First-principles data

Task: estimate the DFT (r2SCAN) result for BaSrGeAs2 (P21) (-0.75% biaxial strain in the (001) plane).
Answer: length of lattice vector a 7.517 angstrom, unit-cell parameter b 9.458 angstrom, lattice parameter c 8.656 angstrom, calculated density 5.017 g/cm3, mean nearest-neighbor separation 2.711 angstrom and min. Ba–1NN distance 3.227 angstrom